With r2SCAN+rVV10, we obtain for Ag2SnSeS2 [Cmc21] an electric field gradient (EFG) Vzz at silver nuclei of 7.36 ×10²¹ V/m², an electric field gradient asymmetry η at the silver nucleus of 0.24, an electric field gradient (EFG) Vzz at tin nuclei of -11.6 ×10²¹ V/m², an electric field gradient asymmetry η at the tin nucleus of 0.65, an electric field gradient (EFG) Vzz at selenium nuclei of -28.9 ×10²¹ V/m² and an electric field gradient asymmetry η at the selenium nucleus of 0.50. Calculations on Cs3La(AsO4)2 [P-3m1] with r²SCAN yield an electric field gradient (EFG) Vzz at lanthanum nuclei of 5.49 ×10²¹ V/m², an electric field gradient asymmetry η at the lanthanum nucleus of 0.00, a magnitude of the La quadrupole coupling constant of 27.4 MHz, a highest La NQR frequency of 5.86 MHz, an electric field gradient (EFG) Vzz at arsenic nuclei of -5.91 ×10²¹ V/m² and an electric field gradient asymmetry η at the arsenic nucleus of 0.00. With r2SCAN+U, we obtain for Ta3V(PO4)6 [#1] an electric field gradient (EFG) Vzz at vanadium nuclei of 8.11 ×10²¹ V/m², an electric field gradient asymmetry η at the vanadium nucleus of 0.06, a magnitude of the V quadrupole coupling constant of 10.2 MHz and a highest V NQR frequency of 2.19 MHz. With r2SCAN+U, we obtain for RbNiPuBr6 [#163] an electric field gradient (EFG) Vzz at rubidium nuclei of -2.06 ×10²¹ V/m², an electric field gradient asymmetry η at the rubidium nucleus of 0.09, a magnitude of the Rb quadrupole coupling constant of 6.67 MHz, a highest Rb NQR frequency of 3.34 MHz, an electric field gradient (EFG) Vzz at nickel nuclei of -0.129 ×10²¹ V/m² and an electric field gradient asymmetry η at the nickel nucleus of 0.35. Calculations on Sc4SiN3 [P63/mmc] with r²SCAN yield an electric field gradient (EFG) Vzz at silicon nuclei of -9.33 ×10²¹ V/m² and an electric field gradient asymmetry η at the silicon nucleus of 0.00. With r²SCAN, we obtain for Ti3PdO [#221] an electric field gradient (EFG) Vzz at titanium nuclei of -1.52 ×10²¹ V/m², an electric field gradient asymmetry η at the titanium nucleus of 0.00, a magnitude of the Ti quadrupole coupling constant of 9.05 MHz, a highest Ti NQR frequency of 1.94 MHz, an electric field gradient (EFG) Vzz at palladium nuclei of 0.00 ×10²¹ V/m² and an electric field gradient (EFG) Vzz at oxygen nuclei of 0.00 ×10²¹ V/m². With r²SCAN, we obtain for Ti6GeN [#166] an electric field gradient (EFG) Vzz at titanium nuclei of -4.50 ×10²¹ V/m², an electric field gradient asymmetry η at the titanium nucleus of 0.75, a magnitude of the Ti quadrupole coupling constant of 26.9 MHz, a highest Ti NQR frequency of 5.42 MHz, an electric field gradient (EFG) Vzz at germanium nuclei of 6.52 ×10²¹ V/m² and an electric field gradient asymmetry η at the germanium nucleus of 0.00. With r2SCAN+rVV10, we obtain for Mg(NO3)2·2H2O [P21/c] an electric field gradient (EFG) Vzz at magnesium nuclei of -1.22 ×10²¹ V/m², an electric field gradient asymmetry η at the magnesium nucleus of 0.62, a magnitude of the Mg quadrupole coupling constant of 5.86 MHz, a highest Mg NQR frequency of 1.65 MHz, an electric field gradient (EFG) Vzz at nitrogen nuclei of -0.60 ×10²¹ V/m² and an electric field gradient asymmetry η at the nitrogen nucleus of 0.95. With r²SCAN, we obtain for CuAl [P6/mmm] an electric field gradient (EFG) Vzz at copper nuclei of -2.98 ×10²¹ V/m², an electric field gradient asymmetry η at the copper nucleus of 0.51, a magnitude of the Cu quadrupole coupling constant of 15.8 MHz and a highest Cu NQR frequency of 8.26 MHz. Calculations on Co4Ni [Immm] with r²SCAN yield an electric field gradient (EFG) Vzz at nickel nuclei of -1.00 ×10²¹ V/m², an electric field gradient asymmetry η at the nickel nucleus of 0.29, a magnitude of the Ni quadrupole coupling constant of 3.91 MHz and a highest Ni NQR frequency of 1.98 MHz. Calculations on Cs3K3MnCl8 [#166] with r2SCAN+U+rVV10 yield an electric field gradient (EFG) Vzz at cesium nuclei of -11.1 ×10²¹ V/m², an electric field gradient asymmetry η at the cesium nucleus of 0.42, a magnitude of the Cs quadrupole coupling constant of 0.922 MHz, a highest Cs NQR frequency of 0.194 MHz, an electric field gradient (EFG) Vzz at potassium nuclei of 1.70 ×10²¹ V/m² and an electric field gradient asymmetry η at the potassium nucleus of 0.36. With r²SCAN, we obtain for Mn2Ni4GaAl [P4/mmm] an electric field gradient (EFG) Vzz at nickel nuclei of -2.36 ×10²¹ V/m², an electric field gradient asymmetry η at the nickel nucleus of 0.05, a magnitude of the Ni quadrupole coupling constant of 9.26 MHz, a highest Ni NQR frequency of 4.63 MHz, an electric field gradient (EFG) Vzz at gallium nuclei of 0.86 ×10²¹ V/m² and an electric field gradient asymmetry η at the gallium nucleus of 0.00. With r²SCAN, we obtain for Na3NO4 [#61] an electric field gradient (EFG) Vzz at nitrogen nuclei of -0.181 ×10²¹ V/m², an electric field gradient asymmetry η at the nitrogen nucleus of 0.33, a magnitude of the N quadrupole coupling constant of 0.089 MHz and a highest N NQR frequency of 0.074 MHz. With r²SCAN, we obtain for PrSi2 [#141] an electric field gradient (EFG) Vzz at silicon nuclei of -2.71 ×10²¹ V/m² and an electric field gradient asymmetry η at the silicon nucleus of 0.90. With r²SCAN, we obtain for Sr2CaSbO6 [#12] an electric field gradient (EFG) Vzz at strontium nuclei of -4.20 ×10²¹ V/m², an electric field gradient asymmetry η at the strontium nucleus of 0.47, a magnitude of the Sr quadrupole coupling constant of 31.0 MHz, a highest Sr NQR frequency of 5.07 MHz, an electric field gradient (EFG) Vzz at calcium nuclei of -1.11 ×10²¹ V/m² and an electric field gradient asymmetry η at the calcium nucleus of 0.35. Calculations on Li4PbTiO6 [#5] with r²SCAN yield an electric field gradient (EFG) Vzz at lead nuclei of 7.43 ×10²¹ V/m², an electric field gradient asymmetry η at the lead nucleus of 0.44, an electric field gradient (EFG) Vzz at titanium nuclei of 0.49 ×10²¹ V/m², an electric field gradient asymmetry η at the titanium nucleus of 0.86, a magnitude of the Ti quadrupole coupling constant of 2.92 MHz and a highest Ti NQR frequency of 0.577 MHz. Calculations on Sr5YS6 [C2/m] with r2SCAN+rVV10 yield an electric field gradient (EFG) Vzz at yttrium nuclei of -0.09 ×10²¹ V/m² and an electric field gradient asymmetry η at the yttrium nucleus of 0.68. Calculations on tellurobismuthite (Bi2Te3) with r2SCAN+rVV10 yield an electric field gradient (EFG) Vzz at bismuth nuclei of 3.10 ×10²¹ V/m², an electric field gradient asymmetry η at the bismuth nucleus of 0.00, a magnitude of the Bi quadrupole coupling constant of 31.7 MHz and a highest Bi NQR frequency of 5.28 MHz. With r2SCAN+U, we obtain for TaMoO4 [#65] an electric field gradient (EFG) Vzz at tantalum nuclei of -30.8 ×10²¹ V/m², an electric field gradient asymmetry η at the tantalum nucleus of 0.92, a magnitude of the Ta quadrupole coupling constant of 2361 MHz, a highest Ta NQR frequency of 460 MHz, an electric field gradient (EFG) Vzz at molybdenum nuclei of 4.88 ×10²¹ V/m² and an electric field gradient asymmetry η at the molybdenum nucleus of 0.07. With r2SCAN+rVV10, we obtain for Cs4Y3ScSe8 [#166] an electric field gradient (EFG) Vzz at yttrium nuclei of 1.79 ×10²¹ V/m², an electric field gradient asymmetry η at the yttrium nucleus of 0.24, an electric field gradient (EFG) Vzz at scandium nuclei of 0.33 ×10²¹ V/m², an electric field gradient asymmetry η at the scandium nucleus of 0.00, a magnitude of the Sc quadrupole coupling constant of 1.73 MHz and a highest Sc NQR frequency of 0.372 MHz. With r²SCAN, we obtain for YMn6Sn6 [P6/mmm] an electric field gradient (EFG) Vzz at yttrium nuclei of -1.85 ×10²¹ V/m², an electric field gradient asymmetry η at the yttrium nucleus of 0.00, an electric field gradient (EFG) Vzz at manganese nuclei of -2.57 ×10²¹ V/m², an electric field gradient asymmetry η at the manganese nucleus of 0.08, a magnitude of the Mn quadrupole coupling constant of 20.5 MHz and a highest Mn NQR frequency of 6.15 MHz. With r²SCAN, we obtain for Sr2Ag3GaAl4 [#115] an electric field gradient (EFG) Vzz at strontium nuclei of 2.55 ×10²¹ V/m², an electric field gradient asymmetry η at the strontium nucleus of 0.51, a magnitude of the Sr quadrupole coupling constant of 18.8 MHz, a highest Sr NQR frequency of 3.07 MHz, an electric field gradient (EFG) Vzz at gallium nuclei of -4.25 ×10²¹ V/m² and an electric field gradient asymmetry η at the gallium nucleus of 0.00. With r2SCAN+rVV10, we obtain for TlZnInI4 [P21/m] an electric field gradient (EFG) Vzz at indium nuclei of -1.88 ×10²¹ V/m², an electric field gradient asymmetry η at the indium nucleus of 0.16, a magnitude of the In quadrupole coupling constant of 35.1 MHz and a highest In NQR frequency of 5.84 MHz. With r²SCAN, we obtain for Ti3FeCo2 [#123] an electric field gradient (EFG) Vzz at iron nuclei of 0.63 ×10²¹ V/m², an electric field gradient asymmetry η at the iron nucleus of 0.00, an electric field gradient (EFG) Vzz at cobalt nuclei of -0.31 ×10²¹ V/m², an electric field gradient asymmetry η at the cobalt nucleus of 0.00, a magnitude of the Co quadrupole coupling constant of 3.11 MHz and a highest Co NQR frequency of 0.666 MHz.